Calculated properties

Task: estimate the r2SCAN+D4 result for the (110) facet of tetragonal ordered Sr$_{0.5}$Ca$_{0.5}$ [P4/mmm, tetragonal] (thickness t = 8.6 Å).
Answer: work function 2.5 eV

Task: estimate the GGA-PBEsol result for a (100) slab of WGeSi (thickness ≈ 8 Å, Sn substituted for the outermost Ge).
Answer: work function 4.6 eV

Task: estimate the r²SCAN result for the (100) facet of tetragonal LaIrSi$_3$ [I4mm, tetragonal] (thickness t = 6.4 Å).
Answer: work function 4.0 eV

Task: estimate the GGA-PBEsol result for the (0001) facet of hexagonal Au$_2$InGa$_2$ [P6$_3$/mmc, hexagonal] (thickness t = 19.3 Å).
Answer: work function 4.2 eV

Q: What does LDA give for a 2D form of monoclinic NbZrS$_2$Te$_2$ [P2/m, monoclinic] (1-layer)?
A: The work function is 5.0 eV.

Q: What does LDA give for the (10-10) surface of MnZnTe2 [P-3m1] (10.7 Å film)?
A: The work function is 5.0 eV.

Q: What does GGA-PBEsol give for the (0001) facet of rhombohedral ordered W$_{0.25}$Mo$_{0.75}$ [R$\bar{3}$m, rhombohedral] (thickness t = 5.4 Å)?
A: The work function is 4.2 eV.

Task: estimate the vdW-DF-cx result for a (100) slab of TaMo (thickness ≈ 10 Å, Nb substituted for the outermost Ta).
Answer: work function 3.9 eV